Computed values

- amorphous SiO2 surface with OH at an areal density of 4.1 nm⁻², N atom (in C11H24N3Zr; bonded to 2 C and Zr; N-C 1.44 to 1.45 Å, N-Zr 2.04 Å) of reacted ZrCp(NMe2)3 (turned into C11H24N3Zr (with H from the slab, on O)), surface coverage 0.69 nm⁻²: PBEsol ΔSCF on r2SCAN+rVV10 geometries (remark: not checked against measurements; one small patch, and a learned potential made the glass; the surface is metastable, as it has a lower form; other products may be lower) ΔEB N 1s relative to ZrCp(NMe2)3 in the gas phase, N with 2 C and Zr neighbours, averaged over 3 atoms 0.17 eV
- wurtzite AlN (P63mc), Ge on Al's site next to Ge on Al's site, charge 0, atom: N with 1 Ge at 1.81 Å and 3 Al at 1.85 to 2.00 Å, 1.8 Å from the defect: PBEsol ΔSCF on r2SCAN geometries (remark: such values missed their lab check) N 1s binding energy shift with respect to the pristine bulk -0.64 eV
- hydroxylated m-HfO2(-111) surface with terminal OH, bridging OH and H2O coverages of 2.3, 2.3 and 2.3 nm⁻², N atom (in C6H19HfN3; bonded to H, 2 C and Hf; donating an H bond to O) of reacted Hf(NMe2)4 (split into C6H19HfN3 (with H from the slab, on Hf and O) and C2H7N (with H from the slab, with no bond to the surface)), surface coverage 0.76 nm⁻²: PBEsol ΔSCF on r2SCAN+rVV10 geometries (remark: not checked against measurements; other products may be lower) core-level shift (CLS) of N 1s referenced to the N atom with 2 C and one Hf as nearest neighbors in an isolated Hf(NMe2)4 molecule 1.78 eV
- bare a-Al2O3, N atom (bonded to H and 2 C, and to Al of the surface) of intact adsorbed HNMe2, surface coverage 0.90 nm⁻²: PBEsol ΔSCF on r2SCAN+rVV10 geometries (remark: not checked against measurements; one small patch, and a learned potential made the glass) N 1s core-level binding energy shift relative to N bonded to H and 2 C in HNMe2 vapor 1.89 eV